First-principles data

## trigonal ordered AlAs₀.₅Sb₀.₅ (space group P3m1, #156)
GW (G0W0 from PBE) results
computed bandgap: 1.11 eV